Ge(111), with one H on each top Ge atom, etch step (*Ge)2GeI2 + I(g) → (*Ge)GeI3 + *Ge• (I• breaking the Ge-Ge back bond; once the site has reacted with 1 HI), 1.25 nm² cell | r2SCAN+rVV10 (remark: its electronic state is in doubt; without the halogen atom's spin-orbit coupling) | zero-point correction to the transition-state energy (relative to the separated reactants): -0.01 eV | zero-point correction to the reaction energy (from the separated reactants to the product): -0.01 eV
hydroxylated anatase TiO2(001), with 4.7 terminal OH per nm², reaction O-H* + TiBr4 → O-TiBr3* + HBr (first ligand exchange), 1.28 nm² cell | r2SCAN+rVV10 | zero-point correction to the transition-state energy (relative to the separated reactants): -0.11 eV | zero-point correction to the reaction energy (from the separated reactants to the separated products): -0.12 eV
amorphous La₂Si₂O₇ network, reaction Si-O + CH3OH → Si-OCH3 + H-O of one molecule with one Si-O bond, at one 1.63 Å bond picked for a low transition state and for a low product, with the attacked Si bonded to 4 O, and the leaving O to 1 Si and 2 La at angles of 100° and 130° to the bond | r2SCAN+rVV10 (remark: a learned potential made the glass; other bonds change too; the highest of 2 saddles; includes a lasting rearrangement of the glass) | zero-point correction to the transition-state energy (relative to the free gas and the empty glass): -0.03 eV
amorphous GeO₂ network, reaction Ge-O + CH3OH → Ge-OCH3 + H-O of one molecule with one Ge-O bond, representative scissile bond of 1.74 Å, attacked Ge center 4-fold coordinated by O, departing O 2-fold by Ge with a bond angle of 126° | r2SCAN+rVV10 (remark: a learned potential made the glass; the highest of 2 saddles) | zero-point correction to the transition-state energy (relative to the free gas and the empty glass): -0.03 eV
amorphous SiO₂ (low density), reaction Si-O + HCl → Si-Cl + H-O of one molecule with one Si-O bond, attack on the Si of an SiO4 unit at one 1.62 Å bond chosen for a low saddle point, leaving O shared by 2 Si with a bridging angle of 129° | r2SCAN+rVV10 (remark: the glass is a bond-switching model; the attacked bond doesn't fully break) | zero-point correction to the transition-state energy (relative to the free gas and the empty glass): 0.00 eV | zero-point correction to the reaction energy (from the free gas and the empty glass): 0.13 eV
amorphous InGaZnO₄ network, reaction Ga-O + NH3 → Ga-NH2 + H-O of one molecule with one Ga-O bond, at one 1.91 Å bond of the attacked GaO5 unit, selected for low transition-state energy, the leaving O bound to 2 Ga and 1 In at 104° and 105° from the bond | r2SCAN+rVV10 (remark: a learned potential made the glass; other bonds change too; rough, as the saddle's unstable mode wasn't resolved) | zero-point correction to the transition-state energy (relative to the free gas and the empty glass): 0.10 eV
amorphous Hf₂Si₂O₅N₂ network, reaction Hf-O + H2 → Hf-H + H-O of one molecule with one Hf-O bond, at one 1.96 Å bond picked for a low transition state, with the attacked Hf bonded to 4 O and 2 N, and the leaving O to 1 Si and 1 Hf at an angle of 131° to the bond | r2SCAN+rVV10 (remark: a learned potential made the glass; the attacked bond doesn't fully break) | zero-point correction to the transition-state energy (relative to the free gas and the empty glass): 0.13 eV